DFT results

Sn-doped tetragonal ZrO2 (P42/nmc) with 6.25% of the cation sites substituted, clamped to the polar phase's (111) plane at +2% biaxial strain, in its own lowest orientation, one quasi-random Zr30Sn2O64 cell | r2SCAN+rVV10 (remark: this method missed its lab check; the tetragonal cell is distorted, and is tetragonal only on average) | tr(ε^S)/3 (static, relative): 50.9 | static κ normal to the film at fixed strain, fourfold axis about 55° off the film normal: 30.3 | lowest principal low-frequency permittivity at constant strain, electronic plus ionic: 17.9 | intermediate principal clamped static permittivity ε^S: 39.2 | largest principal static relative permittivity ε^S: 95.7
monoclinic P21/c Hf0.5Zr0.5O2 with 12.5% cation-site Eu doping and 3.12% of O sites vacant for charge compensation, stress-free, one quasi-random Hf14Zr14Eu4O62 cell | DFT (PBEsol) | tr(ε^S)/3 (static, relative): 19.4 | lowest principal low-frequency permittivity at constant strain, electronic plus ionic: 16.6 | intermediate principal clamped static permittivity ε^S: 19.9 | largest principal static relative permittivity ε^S: 21.7